Simulation summary

With r²SCAN+rVV10, we obtain for Fm-3m NdTe(100) on Fm-3m SrSe(100), fit 2 (remark: this method failed a lab check: work of separation) a work of separation per unit area of 0.363 J m⁻². Calculations on Fd-3m MgAl2O4(100) on Fd-3m CoCr2O4(100) with r²SCAN+rVV10 with HSE06 band edges yield a hole barrier from MgAl₂O₄ into CoCr₂O₄ of -1.84 eV and an electron barrier from CoCr₂O₄ into MgAl₂O₄ of 1.57 eV.